First-principles data

Calculations on SiBr4 adsorbed on Si-terminated tetragonal MoSi2(112) with rev-vdW-DF2 yield a longest Br-Si bond length within the adsorbate of 2.23 Å.